DFT (LDA) run on cubic palladium disulfide in Pa-3, No. 205, same cell size and shape as PdSe2 finished: average DOS within approximately ±0.4 eV of the Fermi level = 0.596 states/eV per atom, second-order elastic constant C11 = 21.10 GPa, second-order elastic constant C12 = 61.81 GPa, second-order elastic constant C44 = 29.80 GPa